Compound & Theory & Work of separation [J m⁻²] & Minimum interfacial distance [Å] & Interface dipole Δ [eV] \\
\hline
BaSiO₃(001)/triclinic HfZrO₄(110) [baddeleyite (110)] interface & r²SCAN+rVV10 & 1.27 & 2.16 & -1.70 \\